[rev-vdW-DF2 on r2SCAN+rVV10 geometries] La₂Si₂O₇ glass, one Ne atom, at one cell's bottleneck, in a ring of 2 La, 3 Si and 5 O atoms, centred 0.88 Å from the nearest atom of the undisturbed glass, closest contact Ne to Si 2.48 Å (remark: not checked against measurements; a learned potential made the glass; bonds of the glass change): barrier to permeation (highest point of the easiest path through the glass, relative to the free gas) = 1.55 eV, barrier to diffusion (highest point of the easiest path through the glass, relative to the lowest site) = 1.55 eV
[LAK on r2SCAN geometries] amorphous In-Ga-Zn oxide (In:Ga:Zn = 10:1:1), O atom (bonded to 3 In at 2.02 to 2.16 Å), defect-free, quenched sample 7 (remark: such values missed their lab check; a learned potential made the glass; the sign means little, as η is near 1): quadrupole coupling C_Q of ¹⁷O = 4.57 MHz
[r2SCAN+rVV10] hydroxylated monoclinic HfO2(-111), with 2.3 terminal OH and 2.3 bridging OH per nm², surface O atom (bonded to H and Hf, and to Ti of the adsorbate; 0.1 Å above the adsorbate-free surface's top heavy atom) beside intact adsorbed TiF4, coverage 0.76 per nm²: bond length O-H = 0.96 Å, bond length O-Hf = 2.10 Å, bond length O-Ti (to the adsorbate) = 2.03 Å
[r2SCAN+rVV10] m-ZrO₂(1̄11) surface, adsorbate-free, reaction GaMe3 → GaMe2* + Me* (dissociative adsorption), 1.33 nm² cell: highest occupied level of the slab (before the step, relative to vacuum) = -6.88 eV, lowest unoccupied level of the slab (before the step, relative to vacuum) = -2.72 eV, change in the cell's outward dipole (with the products adsorbed, from the surface before the step) = -0.12 e Å
[r2SCAN] an O vacancy with added 2 H near the interface of Al2O3 on cation-terminated In0.5Ga0.5As(001), 0.1 Å into the In0.5Ga0.5As from interface 1, the upper cation-terminated (001) face of In0.5Ga0.5As against Al2O3 (remark: one site in one model; shallow levels aren't counted): stable charge with the Fermi level at the VBM of In0.5Ga0.5As = 2 e, stable charge with the Fermi level at the CBM of In0.5Ga0.5As = 0.00 e
[RPBE//r2SCAN+rVV10] β-Si₃N₄(0001) surface terminated with 6.0 F and 6.0 NH per nm², etch step (*N)2SiF2 + Cl(g) → (*N)SiClF2 + *N• (Cl• breaking the Si-N back bond, from the Si side; once the site has reacted with 1 HF; the site also has a dative bond to *NH2), 1.50 nm² cell (remark: not checked against measurements; the gas has taken charge in one state, which semilocal DFT tends to put too low; without the halogen atom's spin-orbit coupling): adsorption energy before reaction (negative if bound) = -0.19 eV
[transition-state theory on r2SCAN+rVV10] hydrogenated amorphous SiCN with 21 atomic percent hydrogen (simulated as Si₄₆N₃₂C₂₆H₂₈), reaction Si-N + H2 → Si-H + H-N of one molecule with one Si-N bond, at one 1.84 Å bond picked for a low product, with the attacked Si bonded to 1 N and 3 C, and the leaving N to 3 Si at angles of 84° and 132° to the bond (remark: not checked against measurements; the glass is a bond-switching model; no tunnelling or back reaction): log10 of the prefactor in s⁻¹ (including the zero-point term, 25 °C) = 10.1, log10 of the prefactor in s⁻¹ (including the zero-point term, 400 °C) = 10.0, log10 of the prefactor in s⁻¹ (including the zero-point term, 900 °C) = 9.8
[RPBE//r2SCAN+rVV10] Ta(110) with its terrace covered by 0.8 Cl per nm², etch step *TaO + *Cl → TaOCl(g) (the Ta is an adatom, and takes Cl from the terrace), 1.23 nm² cell (remark: not checked against measurements): reaction energy (to the adsorbed products, before desorption) = -0.02 eV
[r2SCAN] titanium interstitial in amorphous Si₃N₄, mean over cells' lowest sites (remark: not checked against measurements; a learned potential made the glass; the guest binds to a flaw of the glass in some cells): transition level above valence band (+1/0) = 1.77 eV
[r2SCAN ΔSCF on r2SCAN+rVV10 geometries] NH-terminated TiN(111) (1 ML of NH on the sites of the next N layer), O atom (in H2O, which has no bond to the surface; bonded to 2 H; accepting an H bond from N, donating an H bond to O) of reacted H2O2 (split into O (on Ti) and H2O (with no bond to the surface)), coverage 1.08 per nm² (remark: not checked against measurements; an idealized termination; other products may be lower): initial-state part of the O 1s shift (relative to O bonded to H and O in gaseous H2O2, after adding the adsorbate-free surface's work function) = -3.29 eV
[PBE0-D3(BJ)//ωB97X-D3(BJ)] addition OsO₄(g) + BCl₃(g) → OsO₃(BCl₂O)Cl(g) (remark: not checked against measurements; DFT didn't confirm the whole path): transition-state enthalpy at 298 K (relative to the separated reactants, singlet path, step 1 of 2) = 24.9 kJ/mol
[r2SCAN] Ti (space group P63/mmc), Ga on Ti's site at the top of the slip by 1/3[-12-10] on (10-10) (remark: not checked against measurements; this method probably overstates the magnetism): segregation energy (on the site nearest the fault plane, negative if bound) = 0.239 eV, segregation energy (on the lowest site near the fault, negative if bound) = -0.181 eV